First-principles data

aqueous conversion of [TiF4(OH)(H2O)]²⁻ (octahedral, doublet) to [TiF4(OH)]²⁻ (trigonal bipyramidal, doublet), balanced by liquid water | LC-ωPBE-D3(BJ)/SMD//B3LYP-D4 with no outer waters (remark: not checked against measurements) | ΔG° at 25 °C -5.4 kJ/mol
aqueous conversion of [Mo(C4H4O6)(H2O)3]⁺ (octahedral, quartet, ligand bound by 1 alcohol OH and 2 carboxyl O, protonated at alcohol O and coordinated alcohol O) to [Mo(C4H5O6)(OH)(H2O)4]⁺ (octahedral, quartet, ligand bound by 1 carboxyl O, protonated at alcohol O ×2 and carboxyl O), balanced by liquid water; ligand, in any protonation state: L-tartrate | r²SCAN-D4/SMD//B3LYP-D4 with no outer waters (remark: not checked against measurements) | ΔG° at 25 °C 23.6 kJ/mol